## β-silicon nitride, Cᵢ center, charge +3, spin 1/2, about Cs symmetry, nucleus: Si with 4 N at 1.67 to 1.89 Å and 1 C at 2.18 Å, 2.18 Å from the atom with the most spin, mean of 2 alike
PBEsol on HSE06 geometries results
net spin within the atom's Voronoi cell: 0.009 electrons

## Sn₂Ga₃Ni₅ in Cmcm, orthorhombic, r2SCAN-optimized geometry with lattice parameters a < c < b
DFT-HSE06 results
Sharvin conductance per unit area through the (111) plane: 0.706 ×10¹⁵ S/m²

## gallium phosphide in F4̄3m, cubic, Ge_P at the ISF on the (111) plane, defect charge of -1
r2SCAN (VASP) results
Bader charge of Ge at the site nearest the fault plane: -0.4 e
closest germanium–gallium contact at the position nearest the plane of the fault: 2.373 Å
off-center displacement of Ge at the site closest to the fault plane: 0.01 Å
Bader charge on Ge in the bulk-like region far from the fault: -0.4 e
d_min(Ge–Ga) far from the fault: 2.369 Å
Ge off-site displacement (far from the fault plane): 0.00 Å

## a-SiO₂ with a surface OH coverage of 4.1 per nm², reaction O-H* + SiMe2(nBu)(NMe2) → O-SiMe2(nBu)* + HNMe2 (SiMe2(nBu)(NMe2) = butyl(dimethylamino)dimethylsilane), surface cell area 1.45 nm²
r2SCAN+rVV10 results
remark: this method missed its lab check on barriers; one patch of a glass that a learned potential made; the slab has a lower form
energy barrier with respect to the adsorbed state: 0.55 eV
energy of the transition state with respect to the separated reactants: -0.66 eV